Simulation summary

We ran rVV10 on a 2D form of CdClI (space group No. 11) (2 layers thick) and found that its energy of cleavage is 0.24 J m-2.